DFT results

## β-Ga2O3 in #12, Sn replacing Ga adjacent to Be replacing Ga (Sn_Ga–Be_Ga), charge +1, spin 1/2, on the Ga site with 4 O at a mean 1.84 Å and the Ga site with 6 O at a mean 2.00 Å, about Cs symmetry, nucleus: Ga with 4 O at 1.83 to 1.88 Å, 3.36 Å from the atom with the most spin, mean of 2 alike
DD-PBE0 on HSE06 geometries results
remark: the isotropic part lacks core polarization
isotropic ⁶⁹Ga hyperfine coupling a: -2.95 MHz
axial ⁶⁹Ga hyperfine coupling b (A∥ = a + 2b): 0.43 MHz

## GaN, P replacing N adjacent to Fe replacing Ga (P_N–Fe_Ga), charge -1, spin 2, about Cs symmetry, nucleus: Ga with 3 N at 1.95 Å and 1 P at 2.20 Å, 3.75 Å from the atom with the most spin
DD-PBE0 on HSE06 geometries results
remark: the isotropic part lacks core polarization
isotropic ⁶⁹Ga hyperfine coupling a: -7.95 MHz
axial ⁶⁹Ga hyperfine coupling b (A∥ = a + 2b): 0.23 MHz

## GaAs, Ga-on-As antisite adjacent to a Ga-on-As antisite (Ga_As–Ga_As), charge 0, spin 1, about Cs symmetry, nucleus: Ga with 4 Ga at 2.40 to 2.57 Å, part of the defect and with the most spin, mean of 2 alike
PBEsol on HSE06 geometries results
remark: the ground state is unsure; not a gapped ground state in this method; the isotropic part lacks core polarization
isotropic ⁶⁹Ga hyperfine coupling a: -10.9 MHz
axial ⁶⁹Ga hyperfine coupling b (A∥ = a + 2b): 31.0 MHz